Calculated properties

HSE06-D3(BJ)//r²SCAN+rVV10 with a ωB97M-V cluster correction run on α-cristobalite SiO2(101) with 4.9 × 10¹⁴ NH2 cm⁻², etch step (*O)2SiF2 + H2O(g) → (*O)SiF2(OH) + *OH (H2O breaking the Si-O back bond; once the site has reacted with 1 HF), computational cell spanning 1.63 nm² in the surface plane (remark: r2SCAN+rVV10 missed its lab check on barriers; the surface is metastable, as it has a lower form) finished: activation barrier (from the adsorbed state) = 1.42 eV, transition-state energy (relative to the separated reactants) = 0.98 eV, reverse barrier = 0.88 eV
rev-vdW-DF2//r²SCAN+rVV10 run on H-terminated Ge(110), reaction H* + H* → H2(g) (recombinative desorption) at two top atoms that face each other across a trough (Ge-H and Ge-H), cell cross-section 1.36 nm² parallel to the surface (remark: r2SCAN+rVV10 missed its lab check on barriers) finished: activation barrier = 1.47 eV, reverse barrier (from the adsorbed products) = 0.11 eV
HSE06-D3(BJ)//r²SCAN+rVV10 with a CCSD(T) cluster correction run on β-Si3N4(0001) with 6.0 Si-H and 6.0 NH per nm², etch step (*N)2(*NH)SiH + HCl(g) → (*N)(*NH)SiHCl + *NH (HCl breaking the Si-N back bond (to *N)), 1.50 nm² cell (remark: r2SCAN+rVV10 missed its lab check on barriers) finished: activation barrier (from the adsorbed state) = 1.34 eV, transition-state energy (relative to the separated reactants) = 1.06 eV, reverse barrier = 0.08 eV
HSE06-D3(BJ)//r²SCAN+rVV10 with a ωB97M-V cluster correction run on otherwise Cl-covered Si(001)-2×1, reaction P(SiH3)3(g) → P(SiH3)2* + SiH3* (dissociative adsorption) at the two atoms of one dimer (bare Si and bare Si), 2.36 nm² cell (remark: r2SCAN+rVV10 missed its lab check on barriers) finished: activation barrier (from the adsorbed state) = 0.47 eV, transition-state energy (relative to the separated reactants) = -1.04 eV, reverse barrier = 1.32 eV, overall barrier (largest rise from any state to a later one) = 0.47 eV